First-principles data

SiClI3* → SiClI2* + I* step on the Si-terminated RhSi(011) slab (MnP prototype, axes b < a < c) | r2SCAN+rVV10//rev-vdW-DF2 (remark: the same calculation in rev-vdW-DF2 missed its lab check; a reactant or product has no intact minimum; further bonds break past the saddle) | activation barrier from the adsorbed reactant: 0.05 eV | energy of the transition state relative to the gas-phase reactant: -0.91 eV
rutile phase of TiO2, (101) film strained 50% of the way to the lattice of IrO2, space group P21/c, the ideal rutile cell's axes | DFT (PBEsol) (remark: the same calculation in r2SCAN+rVV10 missed its lab check; r2SCAN+rVV10 missed a lab check of how strain shifts anatase's soft mode; undoped rutile TiO2 comes out much too soft) | soft-mode frequency along a: 72 cm-1 | soft-mode frequency along b: 106 cm-1 | soft-mode frequency along c: 72 cm-1 | soft-mode share of the ionic permittivity along a: 0.18 | soft-mode share of the ionic permittivity along b: 0.97 | soft-mode share of the ionic permittivity along c: 0.92
cubic Si (space group Fd-3m), struck Si lattice atom, [0.29 0 -1] recoil in a 144-atom cell at 0 K, 4-fold Si coordination, launched 44° from the vector to a bonded neighbour, initial line of flight passing 1.4 Å from the Si atom 4.3 Å ahead | r2SCAN molecular dynamics | greatest kinetic energy of any other atom (after a recoil of 6.91 eV): 1.2 eV | greatest kinetic energy of any other atom (after a recoil of 9.95 eV): 2.7 eV | greatest kinetic energy of any other atom (after a recoil of 11.9 eV): 2.0 eV | greatest kinetic energy of any other atom (after a recoil of 14.3 eV): 2.3 eV | greatest kinetic energy of any other atom (after a recoil of 17.2 eV): 3.6 eV | greatest kinetic energy of any other atom (after a recoil of 20.6 eV): 5.1 eV
monoclinic HfO2 (space group P21/c), interstitial Ta, net spin 1 μB at charge -2 and 0 μB at charge -3 | HISS (remark: one charge is never the lowest (negative U); such values missed their lab check) | vertical photoionization energy (electron release from charge -3): 1.02 eV
a-InGaZnO (In:Ga:Zn = 1:1:2), O atom (neighbours Ga at 1.82 Å (which has 4 O), Ga at 1.86 Å (4 O), Zn at 2.03 Å (4 O)), quenched, defect-free, sample ID 5 | r2SCAN ΔSCF (remark: not checked against measurements; a learned potential made the glass) | core-level O 1s binding-energy shift (relative to its element's mean in the defect-free film): 0.72 eV
antipolar orthorhombic (Pbca) Hf0.5Zr0.5O2 with Cd on 3.12% of the cation sites and compensating vacancies on 1.56% of the O sites, stress-free, one quasi-random Zr16Hf15CdO63 cell | HSE06 on r2SCAN+rVV10 geometries (remark: not checked against measurements) | highest filled level relative to the polar Pca21 phase's (aligned at the anions): -0.12 eV | lowest empty level relative to the polar Pca21 phase's (aligned at the anions): 0.11 eV
dissociation of adsorbed AlH2(CH2CHCH2) into adsorbed AlH(CH2CHCH2) and H on the Al/Ni-terminated NiAl(110) surface | harmonic transition-state theory on optB88-vdW//rev-vdW-DF2 (remark: the same calculation in rev-vdW-DF2 missed its lab check on barriers) | log10 of the forward rate constant in s⁻¹ (200 °C): 12.5 | log10 of the forward rate constant in s⁻¹ (300 °C): 12.8 | log10 of the forward rate constant in s⁻¹ (400 °C): 12.9 | log10 of the backward rate constant in s⁻¹ (300 °C, per site at unit coverages): 11.4 | log10 of the reaction probability per collision from the gas (300 °C): 0.0
5-layer stack of WSe2 in AbA BcB CbC BaB AcA stacking, stacking notation starts at the bottom, capitals mark anions | optB86b-vdW (remark: not checked against measurements) | lattice constant (fixed at the lone layer's): 3.297 Å | interlayer binding energy (per interface): 24.98 meV/Å² | electrostatic potential step (vacuum above minus below): -152.4 mV | out-of-plane 2D polarization (positive upward): -1.349 pC/m
the reaction cyclo[C(C(C)(CH3))CHCHC(CH)CHCH]* → cyclo[C(C(C)(CH3))CHCHC(C)CHCH]* + H* on Ru(10-11) | RPBE//rev-vdW-DF2 (remark: not checked against measurements) | reaction energy (each species adsorbed separately): -0.15 eV
a-InZnO (In:Zn = 1:3), O atom (neighbours Zn at 1.88 Å (which has 4 O), Zn at 2.02 Å (5 O), Zn at 2.06 Å (4 O), In at 2.32 Å (4 O); 3.4 Å from the defect) at an O vacancy (charge 0; the missing O was bonded to 1 In and 3 Zn; nearest metals Zn at 1.7 Å, In at 1.9 Å, Zn at 1.9 Å, Zn at 2.2 Å and Zn at 3.0 Å) | DFT (r2SCAN) (remark: such values missed their lab check; a learned potential made the glass; it may ionize in a larger cell) | quadrupole coupling C_Q of ¹⁷O: -2.83 MHz | field-gradient asymmetry η: 0.54
gaseous RuH(CO), name: carbonylhydridoruthenium | r2SCAN-D4//ωB97X-D3(BJ) (remark: not checked against measurements; a ground state's spin is unsure) | adiabatic electron affinity: 0.68 eV | anion vertical detachment energy: 1.59 eV
cubic Mo (space group Im-3m), Mo-site Be at the energy barrier top for 1/2[11-1] shear on (112) | RPBE on r2SCAN geometries (remark: not checked against measurements) | segregation energy (on the site nearest the fault plane, negative if bound): -0.682 eV
gaseous AuF, name: gold monofluoride | CCSD(T)//ωB97X-D3(BJ) (remark: not checked against measurements; includes a large, rough spin-orbit shift) | vertical ionization energy: 11.07 eV | adiabatic ionization energy: 10.99 eV
a Si dangling bond (backed by two Si and one Ge) near the interface of SiO2 on Si0.5Ge0.5(001) strained to Si, 0.8 Å into the Si0.5Ge0.5 from interface 2, total charge 0, reaction: Si• + H2O → Si-OH + H | RPBE (remark: one path at one site in one model; the released atom ends up bonded, not free; not checked against measurements) | energy of the initial state relative to the neutral dangling bond alone and H2O in the gas: 0.69 eV | energy of the transition state relative to the neutral dangling bond alone and H2O in the gas: 1.74 eV | energy of the final state relative to the neutral dangling bond alone and H2O in the gas: 0.14 eV
an O vacancy in amorphous Ga-Zn oxide (Ga:Zn = 2:1), 168-atom sample no. 4, Fermi level at the conduction band minimum, against ½O2 | DD-PBE0 (remark: a learned potential made the glass; not checked against measurements) | lowest formation energy plus long-range migration barrier (charge +2): 6.20 eV
interstitial H in amorphous In-Ga-Zn oxide (In:Ga:Zn = 2:1:3) | DD-PBE0 (remark: a learned potential made the glass; not checked against measurements; some of its traps are shallow in r2SCAN, and may ionise in a larger cell) | standard deviation over samples of the transition level (+1/-1, between each charge's most stable site): 0.27 eV
polar o-HfO2 co-doped on the cation sublattice with La (12.5%) and Ta (12.5%), zero pressure, single Hf24La4Ta4O64 SQS realization, uniform (no nucleation or domain walls) switching through the tetragonal phase | r2SCAN+rVV10 (remark: this method missed its lab check; the polar phase is strongly distorted; the tetragonal structure is no minimum here, so the path may pass by others; real films switch at far lower fields) | intrinsic coercive field from the path's steepest slope (forward): 16.0 MV/cm | intrinsic coercive field from the path's steepest slope (backward): 11.5 MV/cm
t-ZrO2 (001) slab in vacuum (P42/nmc, 6 cation layers), 4 adsorbed H2O per face per 26 Å² surface unit cell, indices based on a 3.6 × 3.6 × 5.2 Å unit cell | r2SCAN+rVV10 (remark: not checked against measurements; it may have no barrier to the lower form; only metastable) | mean cation Bader charge in cation layer 1 (counted from the surface, mean of both faces): 2.68 e | mean cation Bader charge in cation layer 2 (counted from the surface, mean of both faces): 2.69 e | mean cation Bader charge in cation layer 3 (counted from the surface, mean of both faces): 2.69 e
bond scission in adsorbed HCHO yielding CH2* + O* on the Ni/Si termination of NiSi(010) (Miller indices for b < a < c) | optB88-vdW//rev-vdW-DF2 (remark: not checked against measurements) | reaction energy (each species adsorbed separately): -1.05 eV
GaAs, Ga vacancy defect complexed with an As vacancy defect (v_Ga–v_As), charge +1, spin 1/2, about Cs symmetry, nucleus: As with 4 Ga at 2.45 to 2.47 Å, 4.06 Å from the atom with the most spin | hybrid DFT (HSE06) (remark: sensitive to the k-mesh; the isotropic part lacks core polarization; in a test radical the isotropic part was over 25% off the all-electron value) | isotropic ⁷⁵As hyperfine coupling a: 15.2 MHz | axial ⁷⁵As hyperfine coupling b (A∥ = a + 2b): 16.8 MHz
cubic Ni3Si (space group Pm-3m), shear displacement of 1/6[11-2] across the (111) slip plane, d = 2.00 Å between the atomic planes on either side of the cut | RPBE on r2SCAN geometries (remark: not checked against measurements; the energy rises all the way to the end) | unstable stacking fault energy (relaxed only along the normal): 604 mJ/m²
solid-state SbBr3, molecular crystal, space group Pnma | r2SCAN+rVV10//rev-vdW-DF2 (remark: the same calculation in rev-vdW-DF2 missed its lab check on differences between like compounds; the crystal's bond lengths may be wrong, to judge by measurements) | static sublimation energy (no vibrations): 80.0 kJ/mol | sublimation enthalpy at 298 K: 75.1 kJ/mol
bare Cu(111), HfI4 adsorbed on a full inhibitor layer of ethanol (bound by EtOH → C2H5O* + ½ H2; 4.7 per nm²), 1.48 nm² cell | r2SCAN+rVV10 (remark: not checked against measurements) | molecular adsorption energy (negative if bound): -0.46 eV
EtSH adsorbed on hydroxylated wurtzite ZnO(0001), with 5.6 bridging OH per nm², coverage 0.92 per nm², intact | ωB97M-V//r2SCAN+rVV10 (remark: not checked against measurements; the slab has an unscreened polarization field; at best metastable, as a reacted form is lower in r2SCAN+rVV10; a bond of the surface opens) | adsorption energy (negative if bound): -0.63 eV